First-principles data

formula; case; method; remark; E − E_Pca2_1 [meV per formula unit]
germanium and tin co-doped ZrO₂, monoclinic P21/c polymorph, 6.25% and 6.25% of cation sites respectively; zero pressure, one Zr₂₈Ge₂Sn₂O₆₄ SQS; r2SCAN+rVV10; not checked against measurements; -20.5